Simulation summary

We ran PBE on CaMg [Pm-3m] (no spin) and found that its B0 is 25 GPa.
We ran r2SCAN on TaO2F (tantalum dioxyfluoride) [P3121] and found that its computed direct gap Eg^dir is 3.83 eV. In experiments on TaO2F (Pm-3m), the optical gap is 4.1 eV (powder, diffuse reflectance).
We ran r²SCAN+U on Cr5F12 [P-1] and found that its average volume per atom is 15 A^3/atom.
When CaGe2O5 [P-1] (gap: G0W0, wavelength: 589, thickness: 500) is calculated with G₀W₀@r²SCAN, the computed G₀W₀ quasiparticle gap to which the spectrum is aligned is 5.47 eV.